First-principles data

Within r2SCAN, AgSi2Bi3 in Cc is found to have an average distance from Bi to its 4 nearest neighbors of 2.747 Å. Ba₂Bi₃SbO₈ in Cm was studied in rev-vdW-DF2, where its average distance from Bi to its 4 nearest neighbors equals 2.216 Å and its average distance from Sb to its 4 nearest neighbors equals 2.134 Å. Within r2SCAN, InGa₃AsBiSb₂ in Fmm2 is found to have an average distance from Bi to its 4 nearest neighbors of 2.747 Å. Within PBEsol, Zn₂Sn₂P₂BiSb in P1 is found to have an average distance from Bi to its 4 nearest neighbors of 2.796 Å.